According to r2SCAN+rVV10 on rev-vdW-DF2 geometries, an ordered monolayer of the sulfonic acid C6H6O3S (R-SO3H → RSO3* + ½ H2, R = phenyl) on clean copper (111) surface (4.55 molecules/nm², 2 per cell) (remark: not checked against measurements) has a reaction energy per molecule (from the uncoated surface and the gas, negative if favourable) of -1.62 eV and a work function of the uncoated surface of 4.96 eV.
According to rev-vdW-DF2, an ordered monolayer of the sulfonic acid C4H10O3S (R-SO3H → RSO3* + ½ H2, R = butyl) on clean ruthenium (0001) surface (3.97 molecules/nm², 1 per cell) (remark: not checked against measurements) has a reaction energy per molecule (from the uncoated surface and the gas, negative if favourable) of -2.03 eV, a reaction energy per area (from the uncoated surface and the gas, negative if favourable) of -8.1 eV/nm² and a work function of the uncoated surface of 5.35 eV.
According to optB88-vdW on rev-vdW-DF2 geometries, an ordered monolayer of the amine C10H6F17N (R-NH2 → RNH2*, R = 1H,1H,2H,2H-perfluorodecyl) on bare anatase TiO2(101) (3.45 molecules per nm², 2 per cell) (remark: not checked against measurements) has a reaction energy per molecule (from the uncoated surface and the gas, negative if favourable) of -2.42 eV.
According to rev-vdW-DF2, an ordered monolayer of the carboxylic acid C7H6O2 (R-COOH → RCOO* + H*, R = phenyl, H* on a surface anion) on bare m-HfO2(-111) surface (2.29 molecules/nm², 1 per cell) (remark: not checked against measurements) has a reaction energy per molecule (from the uncoated surface and the gas, negative if favourable) of -2.73 eV and a reaction energy per area (from the uncoated surface and the gas, negative if favourable) of -6.3 eV/nm².
According to optB88-vdW on rev-vdW-DF2 geometries, an ordered monolayer of the amine C18H39N (R-NH2 → RNH2*, R = octadecyl) on clean tungsten (110) surface (3.54 molecules/nm², 1 per cell) (remark: not checked against measurements) has a reaction energy per molecule (from the uncoated surface and the gas, negative if favourable) of -3.30 eV.
According to optB88-vdW on rev-vdW-DF2 geometries, an ordered monolayer of the thiol C12H10S (R-SH → RS* + ½ H2, R = biphenyl-4-yl) on clean molybdenum (110) surface (4.77 molecules/nm², 2 per cell) (remark: not checked against measurements) has a reaction energy per molecule (from the uncoated surface and the gas, negative if favourable) of -3.40 eV.
According to optB88-vdW on rev-vdW-DF2 geometries, an ordered monolayer of the alcohol C12H26O (R-OH → RO* + H*, R = dodecyl, H* on a surface anion) on bare m-WO3(001) surface (1.84 molecules/nm², 1 per cell) (remark: not checked against measurements; protons moved, so the layer isn't quite the equation's product) has a reaction energy per molecule (from the uncoated surface and the gas, negative if favourable) of -2.42 eV.
According to BEEF-vdW on rev-vdW-DF2 geometries, an ordered monolayer of the silanetriol C4H12O3Si (O-H* + R-Si(OH)3 → O-Si(OH)2R* + H2O, R = butyl) on hydroxylated (0001) surface of α-Al2O3 with a bridging OH coverage of 15.3 per nm² (5.11 molecules/nm², 1 per cell) (remark: not checked against measurements; the silanes aren't cross-linked) has a reaction energy per molecule (from the uncoated surface and the gas, negative if favourable) of 0.35 eV.
At the BEEF-vdW on rev-vdW-DF2 geometries level, an ordered monolayer of the thiol C6H6S (R-SH → RS* + ½ H2, R = phenyl) on clean tantalum (110) surface (4.35 molecules/nm², 2 per cell) (remark: not checked against measurements) shows a reaction energy per molecule (from the uncoated surface and the gas, negative if favourable) of -2.71 eV and a work function of the uncoated surface of 5.01 eV.
At the rev-vdW-DF2 level, an ordered monolayer of the sulfonic acid C12H26O3S (R-SO3H → RSO3* + ½ H2, R = dodecyl) on clean cobalt (0001) surface (4.76 molecules/nm², 1 per cell) (remark: not checked against measurements) shows a reaction energy per molecule (from the uncoated surface and the gas, negative if favourable) of -2.19 eV, a reaction energy per area (from the uncoated surface and the gas, negative if favourable) of -10.4 eV/nm² and a work function of the uncoated surface of 5.23 eV.